{"compound": "tetragonal perovskite barium titanate", "system": "interstitial Ar", "method": "r²SCAN", "remark": "the perfect host is probably unstable at 0 K; the guest may have taken a host atom's site; this charge state isn't settled", "distance from the Ar atom to its nearest neighbour, O (charge +3) [Å]": 2.35}